Computed values

We ran HSE06 on r2SCAN geometries on an O atom (bonded to 2 Ga and 1 Zn; 3.07 Å from the defect) at an O vacancy (charge +2; the missing O was bonded to 2 In and 2 Zn; nearest metals Zn at 2.2 Å, In at 2.4 Å, In at 2.4 Å, Ga at 3.0 Å and Zn at 3.5 Å) in InGaZnO<sub>4</sub> in the amorphous state (remark: such values missed their lab check; a learned potential made the glass; includes a lasting rearrangement of the glass) and found that its C_Q(¹⁷O) is 4.66 MHz.